Formula; System; Theory; Remark; Energy of the proposed path's top relative to the gas-phase reactant [eV]
the reaction BH3* → BH2* + H* on Ir(111) precovered with 1.9 hfac per nm²; 1.61 nm² cell, hfac: hexafluoroacetylacetonate; optB88-vdW//rev-vdW-DF2; "the same calculation in rev-vdW-DF2 missed its lab check on clean surfaces' barriers; any barrier to entering the layer is left out; no saddle was found on the path"; -2.21
AlI3* → AlI2* + I* on Al/Rh-terminated RhAl(110) with 3.0 preadsorbed PF3 per nm²; in-plane cell area 1.01 nm²; RPBE//rev-vdW-DF2; "the layer rearranges into a higher form than its reference, and a lower one may exist; no saddle, as the path falls straight to the products"; -0.35
decomposition of surface-bound HCOOH to surface-bound CHOH and O on Mo(110) with 7.1 coadsorbed CO per nm²; in-plane cell area 1.12 nm²; optB88-vdW//rev-vdW-DF2; "the same calculation in rev-vdW-DF2 missed its lab check on clean surfaces' barriers; the barrier may be far too high, as the top wasn't joined to the reactant; any barrier to entering the layer is left out; no saddle, as the path falls straight to the products"; -1.32
the reaction MoF5* → MoF4* + F* on Si-terminated tetragonal MoSi2(112) precovered with 16.9 Si per nm²; 1.24 nm² cell; r²SCAN+rVV10//rev-vdW-DF2; "the same calculation in rev-vdW-DF2 missed its lab check on clean surfaces' barriers; the layer has a lower arrangement that the search missed; the surface itself rearranges; counts from the reactant's rearranged layer; no saddle, as the path falls straight to the products; the top lies below the separated reactants or products"; -2.10
Al(C2H5)2–I bond-breaking step Al(C2H5)2I* → Al(C2H5)2* + I* on Al-terminated D023-ZrAl3(110); -; RPBE//rev-vdW-DF2; "no saddle, as the path falls straight to the products; a reactant or product has no intact minimum; further bonds break past the saddle"; -0.58
SiHI3* dissociation to SiI3* and H* on NiSi(010) with mixed Ni/Si termination (indexed with b < a < c); -; RPBE//rev-vdW-DF2; "no saddle was found on the path; a reactant or product has no intact minimum"; -0.60
Al(CH3)2Cl* → Al(CH3)Cl* + CH3* on Al/Co-terminated CoAl(110) with 17.6 Co/nm² preadsorbed; in-plane cell area 0.91 nm²; RPBE//rev-vdW-DF2; "may include the slab's own magnetism; no saddle, as the path falls straight to the products; a reactant or product has no intact minimum; further bonds break past the saddle"; -0.46
O2* → 2 O* on O-precovered Rh(211) (7.5 O/nm²); in-plane cell area 1.07 nm²; rev-vdW-DF2; "this method missed its lab check on clean surfaces' barriers; the layer rearranges into a higher form than its reference, and a lower one may exist; any barrier to entering the layer is left out; no saddle, as the path falls straight to the products"; -1.22
decomposition of adsorbed WO2 to adsorbed WO and adsorbed O on silicon-terminated tetragonal WSi2(112) with 12.1 preadsorbed oxygen atoms per square nanometer; in-plane cell area 1.24 nm²; r²SCAN+rVV10//rev-vdW-DF2; "the same calculation in rev-vdW-DF2 missed its lab check on clean surfaces' barriers; the surface itself rearranges; the layer rearranges into a higher form than its reference, and a lower one may exist; may include a further rebuilding of the surface; any barrier to entering the layer is left out; no saddle, and the path may rise further"; -3.92
HCl* → Cl* + H* elementary step on the (110) facet of Mo3Si (Si termination, 11.8 N/nm² precoverage); in-plane cell area 1.35 nm²; rev-vdW-DF2; "this method missed its lab check on clean surfaces' barriers; the layer has a lower arrangement that the search missed; the surface itself rearranges; counts from the reactant's rearranged layer; the top may be too high, as its layer is in a higher form than the reactant's; may include a further rebuilding of the surface; the barrier may be far too high, as the top wasn't joined to the reactant; any barrier to entering the layer is left out; no saddle, as the path falls straight to the products"; 0.29